Simulation summary

formula	system	functional	remark	fragmentation energy at 0 K [eV]
GeCl2(NH2)2⁻(g) → GeCl2(NH2)⁻(g) + NH2(g)	-	ωB97M-V//ωB97X-D3(BJ)	not checked against measurements	1.40
gas-phase dissociation Ru(CO)(CNMe)⁺ → Ru(CNMe) + CO⁺	CNMe: methyl isocyanide	ωB97M-V//ωB97X-D3(BJ)	not checked against measurements; unsure, as CCSD(T) disagrees	9.80
gas-phase elimination of an atomic oxygen anion from AsO2(OH)⁻ to leave AsO(OH)	-	ωB97M-V//ωB97X-D3(BJ)	not checked against measurements	3.66
the gas-phase dissociation Ni(CO)2(NH3)⁺ → Ni(CO)2 + NH3⁺	-	ωB97M-V//ωB97X-D3(BJ)	not checked against measurements; unsure, as CCSD(T) disagrees; the double hybrid and the other functionals disagree	4.67
gas-phase dissociation LuMe3⁻ → LuMe2 + CH3⁻	-	ωB97M-V//ωB97X-D3(BJ)	not checked against measurements	3.51
gas-phase fragmentation of precursor ion La(NH2)3⁺ to product ion La(NH2)2⁺ and neutral NH2	-	ωB97M-V//ωB97X-D3(BJ)	not checked against measurements	1.25
gas-phase dissociation SiMeF3⁺ → SiMeF2⁺ + F	-	ωB97M-V//ωB97X-D3(BJ)	not checked against measurements	2.90
dissociation of gaseous RuI(CO)4⁺ into Ru(CO)4 and I⁺	-	ωB97M-V//ωB97X-D3(BJ)	not checked against measurements; includes a large, rough spin-orbit shift	4.81
the gas-phase dissociation MoCl5(NCO)⁻ → MoCl5⁻ + NCO	-	ωB97M-V//ωB97X-D3(BJ)	not checked against measurements; far from the other functionals	1.96
gas-phase dissociation AcOEt⁺ → CH3CH2OCO + CH3⁺	parent molecule: ethyl acetate	ωB97M-V//ωB97X-D3(BJ)	not checked against measurements	3.88
gas-phase dissociation SiBr(OMe)⁺ → SiBr⁺ + OCH3	-	ωB97M-V//ωB97X-D3(BJ)	not checked against measurements	2.88
gas-phase reaction LaBr2(NH2)⁻ → LaBr2 + NH2⁻	-	ωB97M-V//ωB97X-D3(BJ)	not checked against measurements	4.65
dissociation of gas-phase CHF2OCH3⁺ into CH3OCHF⁺ and F	parent molecule: difluoromethyl methyl ether	ωB97M-V//ωB97X-D3(BJ)	not checked against measurements	1.15
the gas-phase dissociation AlCl2(NMe3)⁺ → AlCl2⁺ + NMe3	-	ωB97M-V//ωB97X-D3(BJ)	not checked against measurements	3.44
gas-phase dissociation HfF4(PMe3)⁺ → HfF3(PMe3)⁺ + F	-	ωB97M-V//ωB97X-D3(BJ)	not checked against measurements	3.75
the gas-phase dissociation BCl(OH)⁺ → BCl + OH⁺	-	ωB97M-V//ωB97X-D3(BJ)	not checked against measurements	10.58